Relaxed structures from a DFT study of these cases:
- a layer of atomic N on the Co/Si-terminated CoSi(100) surface; 5.1 N atoms/nm²
- subsurface interstitial N under the Co/Si-terminated CoSi(100) surface
- inward diffusion of N at the Co/Si-terminated CoSi(100) surface
- outward diffusion of N at the Co/Si-terminated CoSi(100) surface
- the transition state for diffusion of N into the Co/Si-terminated CoSi(100) surface

They can include metastable forms, forms that only their symmetry keeps from distorting, and reference structures, such as a clean host or a free molecule. Many lattices were held, and may come from another functional. Learned potentials proposed many of the starting structures, and made any amorphous part.

A slab (40 Co, 4 N and 40 Si atoms), relaxed in rev-vdW-DF2 with the first 24 atoms held:
84
Lattice="8.833 0 0 0 8.833 0 0 0 23.3" pbc="T T F"
Co 3.776 1.568 5.5
Co 8.193 1.568 5.5
Co 3.776 5.985 5.5
Co 8.193 5.985 5.5
Si 2.903 3.722 5.555
Si 7.319 3.722 5.555
Si 2.903 8.139 5.555
Si 7.319 8.139 5.555
Si 1.514 1.514 6.374
Si 5.93 1.514 6.374
Co 0.64 3.776 6.428
Co 5.056 3.776 6.428
Si 1.514 5.93 6.374
Si 5.93 5.93 6.374
Co 0.64 8.193 6.428
Co 5.056 8.193 6.428
Co 2.848 2.848 7.708
Co 7.265 2.848 7.708
Co 2.848 7.265 7.708
Co 7.265 7.265 7.708
Si 3.722 0.695 7.763
Si 8.139 0.695 7.763
Si 3.722 5.111 7.763
Si 8.139 5.111 7.763
Co 1.578 0.634 8.639
Co 5.993 0.632 8.63
Si 0.691 2.895 8.566
Si 5.101 2.891 8.565
Co 1.574 5.046 8.633
Co 5.992 5.047 8.634
Si 0.689 7.312 8.566
Si 5.105 7.309 8.562
Co 3.776 1.552 9.931
Co 8.201 1.562 9.916
Co 3.781 5.962 9.913
Co 8.199 5.974 9.923
Si 2.895 3.704 9.985
Si 7.321 3.713 9.968
Si 2.908 8.121 9.964
Si 7.323 8.126 9.973
Si 1.521 1.516 10.8
Si 5.93 1.497 10.781
Co 5.049 3.754 10.827
Si 1.512 5.91 10.791
Si 5.922 5.921 10.789
Co 0.649 8.19 10.846
Co 5.064 8.17 10.823
Co 0.638 3.766 10.856
Co 7.251 2.841 12.11
Co 2.841 7.233 12.081
Co 7.231 7.264 12.127
Si 3.711 0.631 12.188
Si 8.151 0.698 12.161
Co 2.827 2.836 12.157
Si 3.701 5.079 12.201
Si 8.124 5.101 12.187
Co 1.556 0.644 13.042
Co 6.016 0.618 12.997
Si 0.696 2.904 13.038
Si 5.109 2.896 12.977
Co 5.957 5.06 12.994
Si 0.752 7.317 13.001
Si 5.041 7.321 13.029
Co 1.572 5.055 13.052
Co 8.177 6.051 14.248
Co 3.89 1.515 14.268
Co 8.121 1.583 14.313
Co 3.694 5.929 14.34
Si 7.368 8.206 14.432
Si 7.253 3.746 14.466
Si 2.925 3.661 14.827
N 2.276 0.56 14.869
Co 5.125 3.694 15.14
Co 0.491 3.898 15.129
Co 0.636 8.271 15.124
Si 5.964 1.587 15.2
Si 5.73 5.789 15.249
Co 5.152 8.238 15.154
Si 1.428 5.899 15.271
Si 3.049 7.871 15.447
Si 1.083 1.643 15.622
N 6.74 7.101 15.692
N 1.895 3.06 16.137
N 1.681 7.243 16.362

A slab (40 Co, 4 N and 40 Si atoms), relaxed in rev-vdW-DF2 with the first 24 atoms held:
84
Lattice="8.833 0 0 0 8.833 0 0 0 23.3" pbc="T T F"
Co 3.776 1.568 5.5
Co 8.193 1.568 5.5
Co 3.776 5.985 5.5
Co 8.193 5.985 5.5
Si 2.903 3.722 5.555
Si 7.319 3.722 5.555
Si 2.903 8.139 5.555
Si 7.319 8.139 5.555
Si 1.514 1.514 6.374
Si 5.93 1.514 6.374
Co 0.64 3.776 6.428
Co 5.056 3.776 6.428
Si 1.514 5.93 6.374
Si 5.93 5.93 6.374
Co 0.64 8.193 6.428
Co 5.056 8.193 6.428
Co 2.848 2.848 7.708
Co 7.265 2.848 7.708
Co 2.848 7.265 7.708
Co 7.265 7.265 7.708
Si 3.722 0.695 7.763
Si 8.139 0.695 7.763
Si 3.722 5.111 7.763
Si 8.139 5.111 7.763
Co 1.574 0.634 8.633
Co 5.993 0.633 8.636
Si 0.689 2.89 8.567
Si 5.103 2.891 8.567
Co 1.575 5.044 8.632
Co 5.993 5.047 8.634
Si 0.687 7.313 8.565
Si 5.11 7.315 8.563
Co 3.784 1.549 9.932
Co 8.205 1.556 9.923
Co 3.789 5.975 9.9
Co 8.184 5.972 9.915
Si 2.903 3.701 9.972
Si 7.315 3.704 9.971
Si 2.912 8.137 9.959
Si 7.317 8.128 9.983
Si 1.529 1.488 10.81
Si 5.928 1.501 10.796
Co 0.633 3.756 10.84
Co 5.057 3.762 10.835
Si 1.5 5.921 10.768
Si 5.929 5.933 10.792
Co 0.638 8.178 10.842
Co 5.059 8.192 10.845
Co 2.869 2.829 12.129
Co 7.27 2.822 12.121
Si 3.73 5.139 12.144
Co 2.834 7.25 12.053
Co 7.239 7.257 12.137
Si 8.157 0.666 12.19
Si 8.107 5.091 12.174
Si 3.702 0.613 12.283
Co 6.027 0.638 13.045
Si 0.703 2.853 12.979
Si 5.144 2.88 12.992
Co 1.562 5.041 12.976
Co 5.963 5.063 13.026
Si 0.767 7.295 13.017
Si 5.074 7.345 13.037
Co 1.567 0.632 13.066
Co 8.197 1.513 14.342
Co 3.805 1.614 14.326
Si 2.994 3.855 14.307
Co 3.694 6.042 14.319
Co 8.113 6.004 14.273
Si 7.291 3.685 14.531
Si 7.418 8.195 14.573
Co 0.603 3.652 15.12
Co 5.097 8.309 15.138
Si 5.99 1.564 15.231
Co 5.131 3.677 15.163
Si 1.239 5.7 15.221
Co 0.79 8.015 15.185
Si 5.691 5.817 15.283
Si 1.412 1.484 15.351
N 2.498 2.82 15.598
N 2.434 6.762 15.737
N 6.727 7.086 15.769
Si 3.175 8.273 16.108
N 1.689 0.251 16.5

A slab (40 Co, 4 N and 40 Si atoms), relaxed in rev-vdW-DF2 with the first 24 atoms held:
84
Lattice="8.833 0 0 0 8.833 0 0 0 23.3" pbc="T T F"
Co 3.776 1.568 5.5
Co 8.193 1.568 5.5
Co 3.776 5.985 5.5
Co 8.193 5.985 5.5
Si 2.903 3.722 5.555
Si 7.319 3.722 5.555
Si 2.903 8.139 5.555
Si 7.319 8.139 5.555
Si 1.514 1.514 6.374
Si 5.93 1.514 6.374
Co 0.64 3.776 6.428
Co 5.056 3.776 6.428
Si 1.514 5.93 6.374
Si 5.93 5.93 6.374
Co 0.64 8.193 6.428
Co 5.056 8.193 6.428
Co 2.848 2.848 7.708
Co 7.265 2.848 7.708
Co 2.848 7.265 7.708
Co 7.265 7.265 7.708
Si 3.722 0.695 7.763
Si 8.139 0.695 7.763
Si 3.722 5.111 7.763
Si 8.139 5.111 7.763
Co 1.578 0.633 8.639
Co 5.993 0.632 8.631
Si 0.691 2.895 8.566
Si 5.102 2.891 8.564
Co 1.574 5.046 8.633
Co 5.992 5.047 8.635
Si 0.689 7.311 8.566
Si 5.105 7.309 8.562
Co 3.778 1.551 9.929
Co 8.201 1.562 9.916
Co 3.782 5.963 9.914
Co 8.199 5.974 9.922
Si 2.896 3.704 9.982
Si 7.321 3.713 9.969
Si 2.909 8.121 9.965
Si 7.322 8.126 9.974
Si 1.521 1.514 10.798
Si 5.93 1.497 10.782
Co 5.049 3.755 10.825
Si 1.513 5.91 10.791
Si 5.922 5.921 10.79
Co 0.649 8.189 10.845
Co 5.064 8.171 10.825
Co 0.637 3.764 10.854
Co 2.828 2.834 12.144
Co 7.252 2.84 12.111
Co 2.845 7.233 12.082
Co 7.231 7.262 12.127
Si 3.711 0.633 12.196
Si 8.152 0.699 12.161
Si 3.699 5.075 12.206
Si 8.128 5.1 12.185
Co 1.557 0.645 13.044
Co 6.016 0.619 12.998
Si 0.707 2.905 13.043
Si 5.106 2.898 12.975
Co 1.569 5.059 13.043
Co 5.96 5.06 12.994
Si 0.754 7.317 12.999
Si 5.04 7.319 13.03
Co 8.183 6.047 14.248
Co 3.886 1.53 14.275
Co 8.122 1.582 14.312
Co 3.693 5.92 14.346
Si 7.37 8.203 14.428
Si 7.262 3.746 14.463
N 2.272 0.568 14.875
Si 2.928 3.649 14.926
Co 5.13 3.703 15.134
Co 0.507 3.889 15.131
Co 0.637 8.268 15.125
Si 5.965 1.591 15.194
Si 5.739 5.794 15.242
Co 5.152 8.241 15.15
Si 1.435 5.894 15.265
Si 3.049 7.876 15.446
Si 1.068 1.632 15.644
N 6.745 7.106 15.694
N 1.862 3.043 16.2
N 1.685 7.238 16.357

A slab (40 Co, 4 N and 40 Si atoms), relaxed in rev-vdW-DF2 with the first 24 atoms held:
84
Lattice="8.833 0 0 0 8.833 0 0 0 23.3" pbc="T T F"
Co 3.776 1.568 5.5
Co 8.193 1.568 5.5
Co 3.776 5.985 5.5
Co 8.193 5.985 5.5
Si 2.903 3.722 5.555
Si 7.319 3.722 5.555
Si 2.903 8.139 5.555
Si 7.319 8.139 5.555
Si 1.514 1.514 6.374
Si 5.93 1.514 6.374
Co 0.64 3.776 6.428
Co 5.056 3.776 6.428
Si 1.514 5.93 6.374
Si 5.93 5.93 6.374
Co 0.64 8.193 6.428
Co 5.056 8.193 6.428
Co 2.848 2.848 7.708
Co 7.265 2.848 7.708
Co 2.848 7.265 7.708
Co 7.265 7.265 7.708
Si 3.722 0.695 7.763
Si 8.139 0.695 7.763
Si 3.722 5.111 7.763
Si 8.139 5.111 7.763
Co 1.576 0.633 8.634
Co 5.995 0.632 8.633
Si 0.691 2.893 8.565
Si 5.103 2.891 8.564
Co 1.574 5.046 8.634
Co 5.994 5.052 8.634
Si 0.689 7.311 8.569
Si 5.104 7.313 8.564
Co 3.779 1.549 9.928
Co 8.2 1.558 9.92
Co 3.777 5.971 9.911
Co 8.192 5.974 9.921
Si 2.901 3.707 9.974
Si 7.321 3.708 9.962
Si 2.9 8.122 9.968
Si 7.319 8.126 9.983
Si 1.518 1.5 10.794
Si 5.931 1.497 10.792
Co 0.644 3.763 10.848
Co 5.055 3.765 10.812
Si 1.508 5.913 10.799
Si 5.914 5.933 10.789
Co 0.638 8.166 10.846
Co 5.058 8.178 10.836
Co 2.831 2.844 12.126
Co 7.269 2.846 12.11
Si 8.123 5.095 12.149
Co 2.827 7.239 12.095
Co 7.219 7.256 12.142
Si 3.674 0.627 12.195
Si 8.15 0.683 12.176
Si 3.698 5.091 12.192
Co 6.017 0.608 13.006
Co 1.536 0.675 13.01
Si 0.705 2.884 13.027
Si 5.138 2.932 12.951
Co 5.954 5.092 12.999
Co 1.58 5.024 13.064
Si 0.777 7.349 13.073
Si 5.012 7.345 13.057
Co 3.881 1.599 14.176
Co 8.141 5.984 14.18
Co 8.197 1.537 14.307
Co 3.696 5.924 14.371
Si 7.275 3.736 14.464
Si 7.341 8.196 14.475
Si 2.922 3.673 14.703
Co 5.135 3.742 15.124
Co 0.506 3.841 15.141
Si 6.037 1.659 15.169
Si 5.769 5.843 15.227
Co 0.606 8.224 15.176
Co 5.048 8.4 15.22
Si 1.832 1.215 15.291
Si 1.294 5.868 15.259
N 3.404 0.423 15.741
Si 3.012 7.55 15.741
N 6.538 7.288 15.782
N 1.823 2.85 15.883
N 1.505 7.134 16.462

A slab (40 Co, 4 N and 40 Si atoms), relaxed in rev-vdW-DF2 with the first 24 atoms held:
84
Lattice="8.833 0 0 0 8.833 0 0 0 23.3" pbc="T T F"
Co 3.776 1.568 5.5
Co 8.193 1.568 5.5
Co 3.776 5.985 5.5
Co 8.193 5.985 5.5
Si 2.903 3.722 5.555
Si 7.319 3.722 5.555
Si 2.903 8.139 5.555
Si 7.319 8.139 5.555
Si 1.514 1.514 6.374
Si 5.93 1.514 6.374
Co 0.64 3.776 6.428
Co 5.056 3.776 6.428
Si 1.514 5.93 6.374
Si 5.93 5.93 6.374
Co 0.64 8.193 6.428
Co 5.056 8.193 6.428
Co 2.848 2.848 7.708
Co 7.265 2.848 7.708
Co 2.848 7.265 7.708
Co 7.265 7.265 7.708
Si 3.722 0.695 7.763
Si 8.139 0.695 7.763
Si 3.722 5.111 7.763
Si 8.139 5.111 7.763
Co 1.567 0.628 8.646
Co 5.996 0.632 8.645
Si 0.675 2.88 8.561
Si 5.114 2.883 8.563
Co 1.573 5.037 8.626
Co 5.996 5.045 8.648
Si 0.662 7.312 8.552
Si 5.112 7.32 8.562
Co 3.762 1.556 9.938
Co 8.177 1.551 9.939
Si 2.948 3.679 9.879
Co 3.799 6.008 9.901
Si 7.297 3.702 9.988
Co 8.213 5.942 9.982
Si 7.313 8.11 10.001
Si 2.911 8.154 9.982
Si 1.565 6.017 10.672
Si 1.484 1.473 10.806
Si 5.915 1.503 10.802
Si 5.933 5.929 10.802
Co 0.614 3.709 10.865
Co 5.014 3.782 10.865
Co 0.634 8.149 10.889
Co 5.053 8.18 10.856
N 2.032 4.68 11.822
Si 3.692 0.712 12.177
Si 8.1 0.667 12.214
Co 7.207 2.842 12.156
Co 2.66 2.875 12.173
Si 3.73 5.236 12.198
Co 7.215 7.242 12.184
Co 2.825 7.365 12.199
Si 8.035 5.061 12.271
Co 5.97 0.639 13.021
Si 5.038 2.904 13.008
Co 1.52 0.672 13.06
Co 5.889 5.075 13.059
Si 0.668 7.293 13.072
Si 5.06 7.346 13.078
Si 0.516 2.815 13.165
Co 1.368 4.88 13.504
Co 3.707 1.563 14.26
Co 8.039 1.521 14.413
Co 3.603 5.977 14.377
Co 8.033 6.031 14.366
Si 2.904 8.233 14.543
Si 7.171 3.709 14.593
Si 7.305 8.215 14.591
Si 2.82 3.658 14.932
Si 5.817 1.582 15.221
Co 5.011 3.698 15.156
Co 0.639 8.179 15.198
Co 5.055 8.256 15.183
Si 1.312 1.44 15.334
Si 5.629 5.787 15.313
Co 0.364 3.809 15.449
Si 1.087 5.883 15.584
N 2.284 7.107 15.787
N 6.574 7.129 15.82
N 1.851 2.86 16.175

A slab (40 Co, 4 N and 40 Si atoms), relaxed in rev-vdW-DF2 with the first 24 atoms held:
84
Lattice="8.833 0 0 0 8.833 0 0 0 23.3" pbc="T T F"
Co 3.776 1.568 5.5
Co 8.193 1.568 5.5
Co 3.776 5.985 5.5
Co 8.193 5.985 5.5
Si 2.903 3.722 5.555
Si 7.319 3.722 5.555
Si 2.903 8.139 5.555
Si 7.319 8.139 5.555
Si 1.514 1.514 6.374
Si 5.93 1.514 6.374
Co 0.64 3.776 6.428
Co 5.056 3.776 6.428
Si 1.514 5.93 6.374
Si 5.93 5.93 6.374
Co 0.64 8.193 6.428
Co 5.056 8.193 6.428
Co 2.848 2.848 7.708
Co 7.265 2.848 7.708
Co 2.848 7.265 7.708
Co 7.265 7.265 7.708
Si 3.722 0.695 7.763
Si 8.139 0.695 7.763
Si 3.722 5.111 7.763
Si 8.139 5.111 7.763
Co 1.571 0.641 8.636
Co 5.997 0.63 8.646
Si 0.686 2.886 8.563
Si 5.106 2.889 8.565
Co 1.575 5.032 8.628
Co 5.994 5.035 8.637
Si 0.688 7.317 8.551
Si 5.118 7.323 8.567
Co 3.793 1.55 9.932
Co 8.212 1.543 9.936
Co 3.826 6.003 9.867
Co 8.136 5.983 9.913
Si 2.92 3.678 9.979
Si 7.318 3.701 9.977
Si 7.314 8.134 9.999
Si 2.914 8.165 9.988
Si 1.394 5.944 10.686
Si 1.532 1.514 10.81
Si 5.952 1.504 10.799
Co 0.63 3.768 10.847
Si 5.92 5.926 10.818
Co 5.085 3.734 10.857
Co 0.69 8.149 10.855
Co 5.048 8.191 10.893
N 2.857 5.877 11.612
Co 7.295 2.845 12.135
Si 8.168 0.695 12.178
Co 2.866 2.823 12.186
Si 8.14 5.104 12.209
Co 7.258 7.269 12.166
Si 3.78 0.759 12.26
Co 2.863 7.522 12.394
Si 3.873 4.822 12.501
Co 6.048 0.653 13.04
Si 0.716 2.911 13.041
Co 1.57 0.694 13.066
Si 5.227 2.826 13.071
Co 1.592 5.095 13.072
Co 6.005 5.102 13.059
Si 5.136 7.347 13.11
Si 0.655 7.373 13.056
Co 8.142 1.576 14.33
Co 8.156 6.024 14.336
Co 3.761 1.65 14.421
Co 3.742 6.022 14.479
Si 7.317 3.737 14.583
Si 7.396 8.24 14.561
Si 2.942 3.834 14.712
Si 3.01 8.299 14.651
Co 5.162 3.71 15.188
Co 0.624 3.751 15.198
Co 0.725 8.177 15.198
Co 5.183 8.269 15.237
Si 1.297 1.436 15.317
Si 5.961 1.594 15.279
Si 1.322 5.829 15.324
Si 5.799 5.8 15.365
N 2.354 7.117 15.828
N 6.758 7.148 15.837
N 2.269 2.718 15.909

A slab (40 Co, 4 N and 40 Si atoms), relaxed in rev-vdW-DF2 with the first 24 atoms held:
84
Lattice="8.833 0 0 0 8.833 0 0 0 23.3" pbc="T T F"
Co 3.776 1.568 5.5
Co 8.193 1.568 5.5
Co 3.776 5.985 5.5
Co 8.193 5.985 5.5
Si 2.903 3.722 5.555
Si 7.319 3.722 5.555
Si 2.903 8.139 5.555
Si 7.319 8.139 5.555
Si 1.514 1.514 6.374
Si 5.93 1.514 6.374
Co 0.64 3.776 6.428
Co 5.056 3.776 6.428
Si 1.514 5.93 6.374
Si 5.93 5.93 6.374
Co 0.64 8.193 6.428
Co 5.056 8.193 6.428
Co 2.848 2.848 7.708
Co 7.265 2.848 7.708
Co 2.848 7.265 7.708
Co 7.265 7.265 7.708
Si 3.722 0.695 7.763
Si 8.139 0.695 7.763
Si 3.722 5.111 7.763
Si 8.139 5.111 7.763
Co 1.571 0.623 8.638
Co 5.986 0.629 8.645
Si 0.684 2.88 8.576
Si 5.119 2.867 8.56
Co 1.572 5.032 8.627
Co 5.997 5.038 8.635
Si 0.671 7.308 8.552
Si 5.113 7.317 8.556
Co 8.188 1.538 9.937
Si 2.996 3.723 9.905
Co 3.817 6.014 9.89
Co 3.74 1.569 9.962
Si 7.295 3.682 9.978
Co 8.201 5.941 9.951
Si 2.904 8.139 9.984
Si 7.306 8.103 9.988
Si 1.52 5.981 10.718
Si 1.496 1.436 10.82
Si 5.91 1.474 10.807
Si 5.946 5.911 10.787
Co 0.563 3.67 10.938
Co 5.079 3.737 10.863
Co 0.619 8.145 10.862
Co 5.053 8.159 10.867
N 2.268 4.371 11.541
Si 3.706 0.622 12.225
Si 8.101 0.627 12.207
Co 7.222 2.783 12.156
Si 8.037 5.046 12.227
Si 3.794 5.206 12.174
Co 7.23 7.217 12.173
Co 2.813 7.261 12.167
Co 2.77 2.71 12.287
Co 5.966 0.599 13.043
Si 5.086 2.837 13.037
Co 5.931 5.017 13.048
Si 0.652 7.247 13.036
Co 1.534 0.561 13.064
Si 0.576 2.744 13.132
Co 1.398 4.975 13.103
Si 5.095 7.293 13.082
Co 3.658 5.903 14.343
Co 3.712 1.518 14.368
Co 8.049 1.457 14.395
Co 8.092 5.937 14.367
Si 7.235 3.645 14.611
Si 2.866 3.709 14.62
Si 7.333 8.133 14.561
Si 2.938 8.16 14.559
Co 5.068 3.618 15.176
Co 0.669 8.062 15.188
Co 5.098 8.172 15.201
Si 1.245 1.321 15.343
Si 5.866 1.504 15.266
Co 0.547 3.634 15.252
Si 5.687 5.706 15.32
Si 1.256 5.718 15.366
N 2.324 7.006 15.783
N 6.655 7.039 15.813
N 2.249 2.611 15.877

A slab (40 Co, 4 N and 40 Si atoms), relaxed in rev-vdW-DF2 with the first 24 atoms held:
84
Lattice="8.833 0 0 0 8.833 0 0 0 23.3" pbc="T T F"
Co 3.776 1.568 5.5
Co 8.193 1.568 5.5
Co 3.776 5.985 5.5
Co 8.193 5.985 5.5
Si 2.903 3.722 5.555
Si 7.319 3.722 5.555
Si 2.903 8.139 5.555
Si 7.319 8.139 5.555
Si 1.514 1.514 6.374
Si 5.93 1.514 6.374
Co 0.64 3.776 6.428
Co 5.056 3.776 6.428
Si 1.514 5.93 6.374
Si 5.93 5.93 6.374
Co 0.64 8.193 6.428
Co 5.056 8.193 6.428
Co 2.848 2.848 7.708
Co 7.265 2.848 7.708
Co 2.848 7.265 7.708
Co 7.265 7.265 7.708
Si 3.722 0.695 7.763
Si 8.139 0.695 7.763
Si 3.722 5.111 7.763
Si 8.139 5.111 7.763
Si 5.107 2.872 8.526
Co 1.579 0.627 8.638
Co 5.988 0.622 8.638
Si 0.693 2.89 8.566
Co 1.563 5.06 8.634
Co 5.993 5.078 8.617
Si 0.686 7.312 8.568
Si 5.088 7.314 8.574
Co 8.209 1.541 9.924
Co 3.764 1.569 9.935
Si 7.365 3.703 9.934
Co 8.187 5.982 9.926
Si 2.873 3.71 9.963
Co 3.748 5.948 9.976
Si 2.894 8.135 9.996
Si 7.313 8.133 9.989
Co 5.177 3.787 10.637
Si 1.507 1.493 10.804
Si 5.926 1.515 10.782
Si 1.483 5.927 10.813
Si 5.931 5.973 10.762
Co 0.626 3.768 10.856
Co 0.635 8.167 10.862
Co 5.038 8.193 10.865
Co 7.278 2.817 12.121
Si 8.135 0.666 12.194
Co 2.748 2.802 12.167
Si 8.101 5.076 12.21
Si 3.568 5.231 12.223
Co 7.229 7.243 12.157
Co 2.804 7.319 12.183
Si 3.712 0.705 12.25
N 4.482 3.764 12.337
Co 5.984 0.615 13.021
Co 5.959 5.016 13.025
Si 0.658 7.303 13.039
Co 1.546 0.629 13.073
Si 0.646 2.869 13.061
Co 1.503 5.043 13.082
Si 5.089 7.288 13.054
Si 5.358 2.706 13.376
Co 8.085 5.985 14.343
Co 8.063 1.542 14.362
Co 3.681 6.001 14.411
Co 3.697 1.549 14.455
Si 7.327 8.198 14.538
Si 2.913 3.77 14.62
Si 2.938 8.212 14.596
Si 7.259 3.724 14.71
Co 0.579 3.698 15.222
Co 0.653 8.133 15.183
Co 5.112 8.156 15.196
Si 1.249 1.393 15.311
Si 1.264 5.781 15.309
Co 5.111 3.6 15.373
Si 5.701 5.722 15.368
Si 5.888 1.445 15.466
N 6.724 7.044 15.776
N 2.273 7.082 15.822
N 2.262 2.675 15.863

A slab (40 Co, 4 N and 40 Si atoms), relaxed in rev-vdW-DF2 with the first 24 atoms held:
84
Lattice="8.833 0 0 0 8.833 0 0 0 23.3" pbc="T T F"
Co 3.776 1.568 5.5
Co 8.193 1.568 5.5
Co 3.776 5.985 5.5
Co 8.193 5.985 5.5
Si 2.903 3.722 5.555
Si 7.319 3.722 5.555
Si 2.903 8.139 5.555
Si 7.319 8.139 5.555
Si 1.514 1.514 6.374
Si 5.93 1.514 6.374
Co 0.64 3.776 6.428
Co 5.056 3.776 6.428
Si 1.514 5.93 6.374
Si 5.93 5.93 6.374
Co 0.64 8.193 6.428
Co 5.056 8.193 6.428
Co 2.848 2.848 7.708
Co 7.265 2.848 7.708
Co 2.848 7.265 7.708
Co 7.265 7.265 7.708
Si 3.722 0.695 7.763
Si 8.139 0.695 7.763
Si 3.722 5.111 7.763
Si 8.139 5.111 7.763
Co 1.576 0.624 8.635
Co 5.998 0.625 8.636
Si 0.683 2.896 8.56
Si 5.11 2.893 8.557
Co 1.572 5.063 8.636
Co 5.989 5.059 8.641
Si 0.684 7.314 8.565
Si 5.107 7.311 8.573
Co 3.799 1.536 9.904
Co 8.191 1.556 9.919
Si 2.899 3.684 9.919
Co 3.777 5.972 9.937
Co 8.177 5.985 9.925
Si 7.321 3.716 9.972
Si 2.909 8.122 9.994
Si 7.315 8.128 9.997
Si 1.5 1.5 10.775
Si 5.95 1.511 10.782
Co 0.634 3.756 10.817
Co 5.069 3.781 10.804
Si 5.923 5.934 10.834
Si 1.484 5.959 10.789
Co 0.644 8.184 10.852
Co 5.07 8.178 10.864
Co 2.808 2.812 12.032
Co 7.267 2.862 12.126
Si 3.52 5.015 12.07
Si 3.724 0.697 12.186
Si 8.164 0.713 12.193
Si 8.16 5.103 12.161
Co 2.886 7.26 12.191
Co 7.253 7.273 12.187
Si 5.097 2.889 12.915
Co 6.033 0.692 13.037
Co 1.476 5.089 12.985
Si 0.722 7.341 13.024
Co 1.589 0.673 13.057
Si 0.789 2.92 13.099
Si 5.132 7.441 13.091
Co 6.103 5.149 13.163
N 4.304 4.846 13.626
Co 8.142 1.601 14.318
Co 3.782 1.67 14.293
Co 8.199 5.984 14.295
Si 7.35 3.762 14.562
Co 3.829 6.279 14.575
Si 2.961 8.419 14.616
Si 7.408 8.194 14.666
Co 5.016 3.947 15.062
Si 5.941 1.761 15.166
Si 1.425 5.816 15.202
Co 0.731 8.185 15.185
Co 5.115 8.497 15.228
Co 0.664 3.789 15.26
Si 1.326 1.461 15.363
Si 6.059 5.921 15.527
Si 3.015 3.328 15.733
N 2.356 7.167 15.771
N 6.46 7.532 16.058
N 1.644 2.702 16.555
